non-crystalline InGaZnO4 formed by cooling at 270 kelvin per picosecond, In atom (neighbours O at 2.02, 2.04, 2.24, 2.26 and 2.37 Å; nearest metal Ga at 2.91 Å; 2.26 Å from the defect) at an O vacancy (charge +1; the missing O was bonded to 2 In and 2 Zn; nearest metals Zn at 1.9 Å, In at 2.2 Å, In at 2.3 Å, Zn at 2.5 Å and Zn at 3.2 Å) by DFT (r2SCAN) (remark: not checked against measurements; a learned potential made the glass; this method's Ga and In couplings were 30 to 70% too small in two measured radicals; the isotropic part lacks core polarization; this form is never the stable one in HSE06) → isotropic hyperfine parameter a for In-115 288 MHz, principal ¹¹⁵In hyperfine coupling constant of least magnitude 271 MHz, intermediate-magnitude principal value of the ¹¹⁵In hyperfine tensor 274 MHz, principal ¹¹⁵In hyperfine coupling constant of greatest magnitude 320 MHz